Simulation summary

Task: estimate the HSE06 result for HfYLiS4 in No. 74.
Answer: calculated bandgap 2.25 eV

Task: estimate the r2SCAN result for K4IO6 in R-3c.
Answer: absolute value of the spin moment μS at the O site (SOC included) 0.15 μ_B and total spin moment (SOC included) 1.00 μB per formula unit